crystal	symmetry	method	average distance from Al to its 5 nearest neighbors [Å]
AlInScN₃	Cm	PBEsol	2.100